{"compound": "cubic Y2O3", "space_group": "Ia-3", "system": "Al on Y's site next to interstitial H, charge +2, spin 1/2, on the Y site with 6 O at a mean 2.28 Å, about C1 symmetry, nucleus: O with 4 Y at 2.23 to 2.38 Å, 2.75 Å from the atom with the most spin", "method": "DD-PBE0 on HSE06 geometries", "remark": "the sign means little, as η is near 1", "CQ(¹⁷O) [MHz]": -1.04}
{"compound": "polar orthorhombic hafnium oxide", "space_group": "Pca21", "system": "La_Hf–La_Hf, charge -1, spin 1/2, about C1 symmetry, nucleus: O with 3 Hf at 2.07 to 2.14 Å, 2.68 Å from the atom with the most spin", "method": "r2SCAN on HSE06 geometries", "remark": "this charge is never the stable one; the defect's images may have set the spin's place; the electron may be partly the host's own", "CQ(¹⁷O) [MHz]": 0.97, "Voronoi spin population of the atom [electrons]": 0.047}
{"compound": "m-zirconia", "system": "Rh_Zr center, charge 0, spin 1/2, about C1 symmetry, nucleus: O with 1 Rh at 1.90 Å and 2 Zr at 2.10 to 2.19 Å, 1.9 Å from the atom with the most spin", "method": "r2SCAN on HSE06 geometries", "CQ(¹⁷O) [MHz]": -5.07, "Voronoi spin population of the atom [electrons]": 0.141}
{"compound": "theta-alumina", "system": "Si_Al–Ga_Al, charge 0, spin 1/2, on the Al site with 4 O at a mean 1.77 Å and the Al site with 4 O at a mean 1.77 Å, about C1 symmetry, nucleus: O with 1 Si at 1.72 Å and 3 Al at 1.99 to 2.13 Å, 1.72 Å from the atom with the most spin", "method": "r2SCAN on HSE06 geometries", "remark": "this charge is never the stable one", "CQ(¹⁷O) [MHz]": -3.33, "Voronoi spin population of the atom [electrons]": 0.060}
{"compound": "β-gallium oxide", "space_group": "C2/m", "system": "S_O–Be_Ga, charge 0, spin 1/2, on the Ga site with 4 O at a mean 1.84 Å and the O site with 3 Ga at a mean 1.91 Å, about Cs symmetry, nucleus: O with 3 Ga at 1.84 to 1.93 Å, 3.07 Å from the atom with the most spin, mean of 2 alike", "method": "r2SCAN on HSE06 geometries", "remark": "this charge is never the stable one", "CQ(¹⁷O) [MHz]": 6.56, "Voronoi spin population of the atom [electrons]": 0.020}
{"compound": "HfSiO4", "space_group": "I41/amd", "system": "P on Si's site next to interstitial H, charge -1, spin 1/2, about C1 symmetry, nucleus: O with 1 P at 1.70 Å and 2 Hf at 2.10 to 2.11 Å, 1.7 Å from the atom with the most spin", "method": "r2SCAN on HSE06 geometries", "remark": "this charge is never the stable one", "CQ(¹⁷O) [MHz]": -3.60, "Voronoi spin population of the atom [electrons]": 0.069}
{"compound": "low quartz (silica)", "system": "Na_i–Ga_Si, charge +1, spin 1/2, about C1 symmetry, nucleus: O with 1 Si at 1.60 Å and 1 Ga at 1.78 Å, 2.73 Å from the atom with the most spin", "method": "r2SCAN on HSE06 geometries", "remark": "HSE06, which gave the structure, may spread the hole too far", "CQ(¹⁷O) [MHz]": -4.31, "Voronoi spin population of the atom [electrons]": 0.128}
{"compound": "rocksalt magnesium oxide", "system": "Ti_Mg–Sc_Mg, charge +1, spin 1, about C2v symmetry, nucleus: O with 5 Mg at 2.08 to 2.12 Å and 1 Ti at 2.16 Å, 2.16 Å from the atom with the most spin, mean of 2 alike", "method": "PBEsol on HSE06 geometries", "remark": "the sign means little, as η is near 1", "CQ(¹⁷O) [MHz]": 0.45}
{"compound": "ordered Hf0.5Zr0.5O2", "space_group": "Pc", "system": "Ag_Hf center, polar orthorhombic phase, Hf and Zr in alternate (001) planes, charge +1, spin 1, about C1 symmetry, nucleus: O with 2 Hf at 2.13 to 2.30 Å, 2 Zr at 2.15 to 2.30 Å and 1 O at 2.35 Å, 2.35 Å from the atom with the most spin", "method": "r2SCAN on HSE06 geometries", "remark": "a lower, rearranged state exists", "CQ(¹⁷O) [MHz]": 2.05, "Voronoi spin population of the atom [electrons]": 0.143}
{"compound": "h-boron nitride", "space_group": "P63/mmc", "system": "V_B–O_N, at the measured lattice, charge 0, spin 1, about C2v symmetry, nucleus: O with 2 B at 1.38 Å, part of the defect, 2.76 Å from the atom with the most spin", "method": "r2SCAN on HSE06 geometries", "CQ(¹⁷O) [MHz]": -4.93, "Voronoi spin population of the atom [electrons]": 0.049}
{"compound": "rutile titanium dioxide", "system": "Ir_Ti center, charge +2, spin 3/2, about D2h symmetry, nucleus: O with 1 Ir at 1.94 Å and 2 Ti at 2.01 to 2.02 Å, 1.94 Å from the atom with the most spin, mean of 2 alike", "method": "r2SCAN on HSE06 geometries", "CQ(¹⁷O) [MHz]": -5.33, "Voronoi spin population of the atom [electrons]": 0.108}